DFT results

Within vdW-DF3-opt2, Ag$_9$Zn$_2$Al in #123 is found to have a density of states within about 0.4 eV of the Fermi level of 0.291 states/eV per atom.
Within DFT (LDA), In-site Pb (PbIn) (next to 3 Cu, 3 In and 8 Ni) in Ni$_5$Cu$_3$In$_4$ in #156 (1-in-12 replacement) is found to have a density of states within about 0.4 eV of the Fermi level of 0.575 states/eV per atom.
Vanadium-site Hf (Hf$_{\mathrm{V}}$) (site 2 of 2) in Sc$_3$VO$_6$ in #148 (1-in-4 replacement) was studied in r²SCAN+rVV10, where its substitution energy equals -2.32 eV.
The (110) surface of Ga2Si2O7 in C2/m (9.7 Å film) was studied in DFT-HSE06, where its calculated band gap equals 5.00 eV.
Within DFT-r2SCAN, SnGeSiO$_6$ in #149 (remark: doubtful) is found to have a hole mass (harmonic mean over directions) of 3.011 m_e.
Within DFT-HSE06, a (010) slab of La$_6$BiSe$_5$ in #12 (13.0 Å slab) (remark: doubtful: it includes the strain energy of another functional's geometry) is found to have a surface energy of 0.84 J/m².
A (0001) slab of VMo$_6$ in #166 (18.8 Å slab) was studied in r²SCAN+SOC, where its density of states within about 0.2 eV of the Fermi level equals 0.564 states/eV per atom.
A (110) slab of WRhPt in #107 (5.8 Å slab) was studied in DFT (LDA), where its density of states within about 0.2 eV of the Fermi level equals 1.008 states/eV per atom.
C-site Br (BrC) (4-fold site) in Al$_6$C$_3$N$_2$ in #166 (1-in-9 replacement) was studied in vdW-DF, where its calculated widest gap near the Fermi level equals 0.609 eV and its calculated gap between filled and empty levels equals 0.000 eV.
A (010) slab of MgCu$_2$SiSe$_3$Te in #8 (4.1 Å slab) was studied in DFT-r2SCAN, where its surface energy equals 0.44 J/m².
Within TM, a (100) slab of SrCa$_2$Zn$_2$ in #139 (7.4 Å slab) is found to have a density of states within about 0.2 eV of the Fermi level of 0.837 states/eV per atom.
A neutral vacancy on the Ni sublattice (VNi) (14-fold site) in YFe$_4$Ni$_8$ in #12 (26-atom supercell, referenced to the pure elements) was studied in DFT-HSE06 (remark: doubtful: it includes the strain energy of another functional's geometry), where its formation energy equals 2.10 eV.
Within DFT-r2SCAN, B2 ScPt in Pm-3m is found to have a calculated band gap of 0.00 eV. Experimentally, ScPt (Pm-3m) has a band gap of 0 eV (CsCl type, a metal, no gap).
Within DFT (LDA), B-site Ge (GeB) in Mg$_3$BN$_3$ in #194 (25% Ge doping) (remark: doubtful: the moment doesn't fit the electron count, so bands are partly filled on this k-mesh) is found to have a calculated gap between filled and empty levels of 0.000 eV.
Within mBEEF, Cd substituting for Ga in Ir2ZnGa in Fm-3m (1 in 8) is found to have a density of states within about 0.4 eV of the Fermi level of 0.362 states/eV per atom.
Within r²SCAN+rVV10, ordered Zr$_{1.5}$Ti$_{0.5}$Ni$_2$InSb in #5 (remark: doubtful) is found to have a mean electron effective mass of 0.57 electron masses.
The (11-20) surface of Mn2FeCo in R3m (3.6 Å film) was studied in DFT-PBEsol (remark: doubtful), where its mean distance to the nearest neighbour equals 2.330 Å, its distance between the film's outermost nuclei equals 2.717 Å and its shortest distance between two atoms equals 2.242 Å.
Within DFT-HSE06, the (100) surface of Cu2SnS3 in Cmc21 (17.0 Å film) is found to have an electron affinity of 4.46 eV.
O-site Cl (ClO) (site 1 of 2) in Zr$_4$O in #148 (1-in-6 replacement) was studied in DFT (LDA), where its density of states within about 0.4 eV of the Fermi level equals 0.753 states/eV per atom.
YLuNi2In4 in Amm2 was studied in MACE-MPA-0 (machine-learned potential), where its transverse speed of sound in a polycrystal equals 1.944 km/s and its elastic Debye temperature equals 236.5 K.
Within r²SCAN+rVV10, a (001) slab of Mn$_4$GeS$_8$ in #216 (13.9 Å slab) is found to have a net magnetic moment of 1.20 μB per atom.
A (001) slab of CdSe in #136 (4.3 Å slab) was studied in PET-MAD-S 1.6 (machine-learned potential), where its surface energy equals 0.36 J/m².
A (100) slab of BaMgS$_2$ in #62 (10.7 Å slab) was studied in DFT-PBEsol, where its electron affinity equals 3.74 eV.
Within sX-LDA, CaH$_2$CdO$_2$Cl$_2$ in #156 is found to have a calculated widest gap near the Fermi level of 4.319 eV and a calculated gap between filled and empty levels of 4.319 eV.
Within DFT-r2SCAN, SrBiO$_3$ in #148 is found to have an elastic constant C44 of 27.27 GPa, a Poisson's ratio (Hill average) of 0.349, a longitudinal speed of sound in a polycrystal of 4.759 km/s, a transverse speed of sound in a polycrystal of 2.292 km/s and an elastic Debye temperature of 306.1 K.
AgCu in #65 was studied in DFT-HSE06 (remark: doubtful: it includes the strain energy of another functional's geometry), where its formation energy equals 0.06 eV per atom.
P substituting for O (site 4 of 8) in Hf3TiO8 in Pm (1 in 32) was studied in evGW@r²SCAN (remark: doubtful), where its calculated widest gap near the Fermi level equals 1.615 eV.
A neutral Se-on-S antisite (SeS) (site 3 of 3) in TiPt$_4$S$_3$Se$_7$ in #156 (45-atom supercell) was studied in rVV10 (remark: doubtful: the average over energy may be far from the value at the Fermi level itself, and can even change the other way), where its density of states within about 0.4 eV of the Fermi level equals 0.326 states/eV per atom.
A neutral In vacancy (site 4 of 5) in In5GaAs4Sb2 in Pmm2 (24-atom cell, from the pure elements) was studied in r²SCAN+D3(BJ)-ATM, where its formation energy equals 2.76 eV.
A neutral As-on-Ga antisite (AsGa) (site 1 of 5) in Ga$_5$AlAs$_2$Sb$_4$ in #25 (24-atom supercell, referenced to the pure elements) was studied in r²SCAN+D3(BJ), where its formation energy equals 1.85 eV.
A (100) slab of CrRu$_2$ in #62 (7.7 Å slab) was studied in rev-vdW-DF2, where its work function equals 4.68 eV.
In-site Pb (PbIn) in Zr$_3$Pd$_2$In in #123 (1-in-4 replacement) was studied in DFT-r2SCAN (remark: doubtful: the k-mesh, or the interpolation on it, may be too coarse), where its change in volume per atom equals 1.909 %.